{"compound": "the aqueous conversion of [GeF(OH)3(H2O)] (trigonal bipyramidal, singlet) to [GeF(OH)3] (tetrahedral, singlet)", "system": "balanced by liquid water", "method": "LC-ωPBE-D3(BJ)/SMD//B3LYP-D4 with no outer waters", "remark": "not checked against measurements", "standard Gibbs free energy change at 25 °C [kJ/mol]": -10.9}
{"compound": "bixbyite In2O3", "space_group": "Ia-3", "system": "Fe on In's site, charge 0, spin 5/2, on the In site with 6 O at a mean 2.19 Å, about C2 symmetry, nucleus: In with 6 O at 2.12 to 2.24 Å, 3.35 Å from the atom with the most spin, mean of 2 alike", "method": "PBEsol on HSE06 geometries", "remark": "the sign means little, as η is near 1", "NQCC of ¹¹⁵In [MHz]": -100}